First-principles data

Within DD-PBE0 on HSE06 geometries, the Mg_Ga–Mn_Ga complex in gallium nitride GaN (charge +1, spin 1, about Cs symmetry, nucleus: Ga with 4 N at 1.89 to 2.06 Å, 3.24 Å from the atom with the most spin, mean of 2 alike) is found to have a ⁶⁹Ga quadrupole coupling constant of 31.0 MHz and a spin density integrated over the atom's Voronoi cell of 0.008 electrons.